Crystal  Symmetry  System  Method  Remark  Result  experiment
orthorhombic Ca₂Ga₂LaO₈Y  No. 26  -  r2SCAN  -  ρ_calc 4.63 g/cm3; E_hull (compound itself excluded from the hull) 5 meV/atom; E_coh per atom 5.97 eV atom⁻¹  -
rhombohedral Al₂BiSb  No. 160  (112̄0) surface  r2SCAN  on (11−20), O next to Al, H to Sb  kinetic barrier to dissociation of surface-bound H₂O with the r2SCAN meta-GGA 0.73 eV; TS energy for H₂O bond scission calculated with the r2SCAN meta-GGA -0.28 eV; dissociative chemisorption energy of H₂O with fragments on neighbouring sites at the r²SCAN level -1.15 eV  -
tetragonal BBe₂NaO₄  No. 121  -  r2SCAN  -  theoretical bandgap energy 7.03 eV  -
rhombohedral Ag₄Mg₃O₈Te  No. 166  elements: metals  r2SCAN  -  lowest E_f (antisite pair) 2.05 eV  -
trigonal Al₃As₄RbSn  No. 156  -  HSE06  -  theoretical bandgap energy 1.29 eV  -
tetragonal CaPd₂Zn₄  No. 136  -  r2SCAN  -  E_f -0.51 eV atom⁻¹  -
GeSi4Br2  P-3m1  -  r²SCAN+D4  -  cell volume per atom 24.3 Å3/atom  -
Fe2Ni6P  Cmmm  -  LDA  the magnetic order is undecided  net spin moment 0.00 μ_B/atom  -
orthorhombic Bi₂Ca₆S₉  No. 63  -  r²SCAN+rVV10  -  ρ_calc 3.90 g/cm3; E_hull (compound itself excluded from the hull) 28 meV/atom; E_coh per atom 4.57 eV atom⁻¹  -
zinc-blende BeS  No. 216  (110) surface  r²SCAN+rVV10  -  E_surf 0.87 J/m^2  -
orthorhombic Co₂O₃  No. 70  -  r²SCAN+U  -  modulus of rigidity 122 GPa; modulus of elasticity 301 GPa  -
GdAl  Pbcm  (120) surface  r2SCAN  -  E_surf 1.25 J/m^2  -
tetragonal AgGa₂Hf₇  No. 123  neutral V(Ga), gallium-rich environment  r2SCAN  -  defect formation enthalpy ΔH_f 3.68 eV  -
orthorhombic BaGeHfN₃Sc₃  No. 63  -  r2SCAN  -  ρ_calc 6.01 g/cm3; E_hull (compound itself excluded from the hull) 89 meV/atom; E_coh per atom 5.92 eV atom⁻¹; DOS(E_F) 0.24 per eV per atom  -
γ-Bi₂MoO₆  -  -  HSE06  -  theoretical min. direct gap 3.25 eV; theoretical energy gap including spin-orbit interaction 3.20 eV  band gap = 2.7 eV (approximate value)
tetragonal Al₈Nb₃Ti  No. 123  -  r2SCAN  the magnetic order is undecided  net spin moment 0.00 μ_B/atom  -
tetragonal ordered In₂Se₂.₅S₀.₅  No. 119  -  r²SCAN+rVV10  -  modulus of rigidity 16 GPa; modulus of elasticity 44 GPa  -
tetragonal N₄Sr₃W  No. 114  -  G0W0@r²SCAN (with r²SCAN's spin-orbit coupling added)  -  theoretical direct bandgap E_g,dir (G0W0 with SOC) 3.60 eV; lowest direct bandgap relative to the fundamental bandgap (one-shot GW with spin-orbit interaction) 0.12 eV  -
trigonal Cu₃LiO₈P₄Y₈  No. 164  -  HSE06  -  theoretical energy gap including spin-orbit interaction 1.22 eV  -
tetragonal AgAlBeCdS₄  No. 82  (121) surface  r²SCAN+rVV10  -  E_surf 0.80 J/m^2  -
hexagonal AlN₄Ta₃  No. 194  -  r2SCAN  -  cell volume per atom 10.0 Å3/atom  -
rhombohedral Ca₃O₆W  No. 146  -  r2SCAN  -  ρ_calc 4.99 g/cm3; E_hull (compound itself excluded from the hull) 30 meV/atom; E_coh per atom 6.16 eV atom⁻¹  -
Ta31Sb4Se5  P4  -  r2SCAN  -  weighted surface energy γ̄ (Wulff shape) 0.65 J/m^2; largest {hkl} Wulff area fraction 76 %; particle flatness (Wulff model) 5.73; particle elongation (Gibbs–Wulff construction) 1; sphericity of the Wulff shape 0.57; formation energy ΔE_f for a 5 nm crystallite -0.035 eV atom⁻¹  -
orthorhombic Ge₄Hf₅  No. 62  (010) surface  r2SCAN  -  work function 4.91 eV  -